Relaxed structures from a DFT study of Pd on Si's site in Si3N4 (P63/m)

They can include metastable forms, forms that only their symmetry keeps from distorting, and reference structures, such as a clean host or a free molecule. Many lattices were held, and may come from another functional. Learned potentials proposed many of the starting structures, and made any amorphous part.

A supercell with the defect (96 N, 1 Pd and 71 Si atoms, charge -1, net moment 1 μB), relaxed in HSE06:
168
Lattice="0 -13.173 0 11.4082 -6.5865 0 -3.8027 6.5865 11.6245" pbc="T T T"
N 8.634 -15.352 0.732
Si 5.406 -14.694 0.721
Si 10.035 -14.322 0.719
N 5.215 -12.971 0.729
N 1.367 -11.207 0.733
Si -0.216 -10.498 0.732
Si 7.393 -10.509 0.724
N 0.001 -8.786 0.737
N 4.818 -8.753 0.723
N 7.606 -8.789 0.718
Si 1.592 -8.109 0.726
Si 9.194 -8.115 0.731
Si 6.23 -7.746 0.711
N 1.418 -6.383 0.719
N 9.014 -6.387 0.733
N 5.186 -4.611 0.703
Si 3.595 -3.91 0.708
N 1.024 -2.156 0.742
N 3.814 -2.195 0.723
Si 2.436 -1.148 0.737
N 8.971 -11.22 0.76
N 2.768 -4.402 2.146
N 10.384 -17.59 2.184
Si 7.819 -15.853 2.183
N 6.237 -15.144 2.178
N 2.402 -13.374 2.188
N 10 -13.39 2.188
Si 5.183 -12.021 2.18
Si 2.209 -11.652 2.18
Si 9.81 -11.663 2.193
N 3.8 -10.98 2.174
N 6.577 -10.998 2.182
Si 4.015 -9.263 2.172
N 2.428 -8.56 2.18
N 10.032 -8.55 2.186
N 6.207 -6.799 2.159
Si 1.373 -5.431 2.166
Si 8.98 -5.438 2.189
Si 6.005 -5.076 2.154
N -0.007 -4.389 2.199
N 7.599 -4.396 2.193
Si 0.208 -2.671 2.185
Si 5.39 -14.702 3.627
Si 10.025 -14.34 3.637
N 5.217 -12.976 3.633
N 1.373 -11.203 3.632
N 8.963 -11.225 3.641
Si -0.219 -10.506 3.638
Si 7.39 -10.507 3.63
N 0 -8.792 3.639
N 4.829 -8.769 3.618
N 7.614 -8.797 3.612
Si 1.591 -8.111 3.63
Si 9.196 -8.104 3.64
Si 6.238 -7.757 3.609
N 1.396 -6.387 3.618
N 5.136 -4.64 3.57
Si 3.557 -3.907 3.609
N 1.003 -2.156 3.634
N 3.799 -2.194 3.62
Si 2.418 -1.155 3.635
N 8.619 -15.368 3.651
N 9.004 -6.374 3.651
N 6.239 -6.819 5.042
Si 5.914 -5.12 5.043
N 2.63 -4.306 5.01
Si 5.196 -12.035 5.09
Si 2.234 -11.649 5.072
N 3.824 -10.984 5.075
N 6.588 -11.008 5.088
Si 4.032 -9.261 5.079
N 2.442 -8.555 5.077
N -1.398 -6.795 5.084
Si 1.331 -5.425 5.061
Si 8.959 -5.433 5.121
Si -1.619 -5.075 5.093
N -0.045 -4.39 5.093
Si 0.206 -2.68 5.085
Si 7.802 -2.685 5.111
N -1.377 -1.972 5.087
N 6.218 -1.983 5.084
N 2.396 -0.201 5.083
N -1.035 2.182 5.095
N 7.539 -4.404 5.171
N 4.846 -4.811 6.3
N 8.633 -15.308 6.543
N 5.235 -12.994 6.549
N 1.42 -11.178 6.515
N 8.96 -11.227 6.548
Si -0.169 -10.498 6.525
Si 7.389 -10.496 6.539
N 0.022 -8.778 6.535
N 4.84 -8.762 6.524
N 7.614 -8.794 6.513
Si 1.614 -8.094 6.532
Si 9.197 -8.114 6.544
Si -1.352 -7.732 6.54
Si 6.245 -7.72 6.531
N 1.409 -6.37 6.524
Si 3.471 -3.908 6.489
N 1.005 -2.162 6.539
N 3.776 -2.193 6.537
Si 5.376 -1.558 6.535
Si 2.409 -1.143 6.538
N 9.06 -6.385 6.561
Pd 6.149 -4.758 7.789
Si 5.197 -12.031 7.995
N 3.829 -10.974 7.988
N 6.588 -10.998 7.995
Si 4.046 -9.249 7.985
N 2.452 -8.546 7.985
N -1.371 -6.783 7.995
N 6.306 -6.799 7.955
Si 1.368 -5.425 7.989
Si -1.599 -5.064 7.996
N -0.015 -4.389 7.993
N 2.717 -4.36 7.994
Si 0.208 -2.677 7.992
Si 7.921 -2.629 8.042
N 6.224 -2.118 7.978
N -1.383 -1.994 7.994
N 2.38 -0.186 7.984
Si -2.284 1.122 8.039
Si 2.232 1.54 7.981
N -0.872 2.122 7.984
N 7.964 -4.296 8.262
Si 7.391 -10.49 9.449
N 0.023 -8.77 9.447
N 4.845 -8.743 9.439
Si 1.618 -8.098 9.44
Si 6.249 -7.685 9.412
N 1.412 -6.377 9.445
N 1.002 -2.153 9.444
N 3.773 -2.178 9.428
Si 2.408 -1.139 9.434
N 5.245 0.17 9.434
N 1.425 2 9.447
Si -0.163 2.684 9.444
N 7.608 -8.784 9.458
Si -1.337 -7.702 9.469
N -2.437 -4.628 9.451
Si 3.562 -3.906 9.451
Si 5.381 -1.577 9.451
Si -2.205 -1.548 9.458
N -2.309 0.167 9.475
N -2.786 4.551 9.498
N 5.093 -4.56 9.589
Si 5.203 -12.04 10.893
N 3.833 -10.981 10.894
N 6.593 -11.007 10.902
Si 4.042 -9.257 10.888
N 2.45 -8.554 10.896
N -1.358 -6.767 10.924
N 6.227 -6.783 10.903
Si 1.37 -5.428 10.902
Si -1.593 -5.053 10.906
Si 6.004 -5.052 10.902
N -0.007 -4.386 10.895
N 2.729 -4.374 10.918
N 7.612 -4.377 10.948
Si 0.215 -2.677 10.898
Si 7.825 -2.662 10.915
N -1.38 -2.007 10.912
N 6.231 -1.971 10.909
N 2.398 -0.198 10.89
Si -2.421 1.163 10.888
Si 2.24 1.528 10.891
N -1.01 2.191 10.877
